Computed values

When Al3Cu2Mo [Imm2, #44] is calculated with PET-OMat-S (machine-learned potential) (remark: doubtful: the cell and its end members may not have kept one structure), the energy of mixing from MoAl5 and MoCu5 in the R32 structure is -156.4 meV/atom.